First-principles data

crystal & case & theory & remark & solution energy (relative to the free gas, negative if bound) [eV] \\
\hline
a-HfAl$_{2}$O$_{5}$ & one He atom, most stable site in a single supercell, center 2.28 Å from the nearest unperturbed host atom, shortest guest–host distance d(He–O) = 2.36 Å & rev-vdW-DF2 on r2SCAN+rVV10 geometries & not checked against measurements; a learned potential made the glass & 0.34 \\